| Crystal | Space group | Theory | Result |
|---|---|---|---|
| Fe4NiZr | No. 216 | r2SCAN | closest Fe–Fe contact distance 2.41 angstrom; shortest Fe–Ni bond length 2.83 angstrom; shortest Zr–Fe bond length 2.83 angstrom |
| GeLiSe | No. 166 | r2SCAN | shortest Ge–Se bond length 2.37 angstrom; shortest Li–Se bond length 2.48 angstrom |
| BaNpO6V | No. 149 | r2SCAN+U | shortest V–O bond length 1.94 angstrom; shortest Np–O bond length 2.06 angstrom; shortest Ba–O bond length 2.70 angstrom |
| Mg14NiVO16 | Pmmm | r2SCAN+U | shortest Mg–O bond length 2.07 angstrom; shortest Ni–O bond length 2.07 angstrom; shortest V–O bond length 2.11 angstrom |
| Cd2PbSb2 | No. 164 | r2SCAN+rVV10 | shortest Cd–Sb bond length 2.90 angstrom; shortest Pb–Sb bond length 3.26 angstrom |
| CoPd2Pt8 | No. 12 | r2SCAN | shortest Co–Pt bond length 2.69 angstrom; closest Pt–Pt contact distance 2.71 angstrom; shortest Pd–Pt bond length 2.76 angstrom |
| F5N2Sr4 | No. 71 | r2SCAN | closest N–N contact distance 1.34 angstrom; shortest Sr–N bond length 2.40 angstrom; shortest Sr–F bond length 2.49 angstrom |
| FeO4Sb2 | No. 84 | r2SCAN+U | shortest Sb–O bond length 1.92 angstrom; shortest Fe–O bond length 2.05 angstrom |
| NiPdCu6 | P4/mmm | r2SCAN | closest Cu–Cu contact distance 2.50 angstrom; shortest Ni–Cu bond length 2.50 angstrom; shortest Pd–Cu bond length 2.56 angstrom |
| AuMn3Pd2 | No. 123 | r2SCAN | shortest Mn–Pd bond length 2.71 angstrom; shortest Mn–Au bond length 2.82 angstrom |
| PScTi2 | No. 63 | r2SCAN | shortest Ti–P bond length 2.52 angstrom; shortest Sc–P bond length 2.74 angstrom |
| potassium diiodoaurate | No. 166 | r2SCAN+rVV10 | shortest Au–I bond length 2.55 angstrom; shortest K–I bond length 3.48 angstrom |
| BrPuSe | No. 59 | r2SCAN+rVV10 | shortest Pu–Br bond length 2.89 angstrom; shortest Pu–Se bond length 2.91 angstrom |
| indium | No. 229 | r2SCAN | closest In–In contact distance 3.26 angstrom |
| Y2FeAgC | P4/mmm | r2SCAN | shortest Fe–C bond length 1.87 angstrom; shortest Y–C bond length 2.50 angstrom; shortest Y–Ag bond length 3.13 angstrom |
| Ni2Pd3O8 | C2/m | r2SCAN+U | shortest Ni–O bond length 1.94 angstrom; shortest Pd–O bond length 1.97 angstrom |
| HfZrIn | I4mm | r2SCAN | shortest Hf–In bond length 3.05 angstrom; shortest Zr–In bond length 3.08 angstrom |
| Cl3GaNa | No. 11 | r2SCAN+rVV10 | shortest Ga–Cl bond length 2.24 angstrom; shortest Na–Cl bond length 2.75 angstrom |
| NbRuTi | No. 63 | r2SCAN | shortest Ti–Ru bond length 2.66 angstrom; closest Nb–Nb contact distance 2.71 angstrom |
| AlB2FeH2K2O18P4 | No. 1 | r2SCAN+U | shortest H–O bond length 0.96 angstrom; shortest B–O bond length 1.45 angstrom; shortest P–O bond length 1.51 angstrom; shortest Al–O bond length 1.87 angstrom; shortest Fe–O bond length 1.95 angstrom; shortest K–O bond length 2.74 angstrom |
| Li5O6Tc | No. 12 | r2SCAN | shortest Tc–O bond length 1.87 angstrom; shortest Li–O bond length 2.03 angstrom |
| Ga2ScZn | No. 63 | r2SCAN | closest Ga–Ga contact distance 2.54 angstrom; shortest Zn–Ga bond length 2.59 angstrom; shortest Sc–Ga bond length 2.85 angstrom |
| Ba2BiGaP | No. 11 | r2SCAN+rVV10 | shortest Ga–P bond length 2.27 angstrom; shortest Ga–Bi bond length 2.79 angstrom; shortest Ba–P bond length 3.06 angstrom |
| Nb2S2Se4W | No. 160 | r2SCAN+rVV10 | shortest W–S bond length 2.45 angstrom; shortest Nb–Se bond length 2.58 angstrom |